First-principles data

PBEsol+SOC gives a tetragonal Co4 Ga3 Ta1(100) slab [#139] (4.1 Å slab) a vacuum work function of 4.78 eV.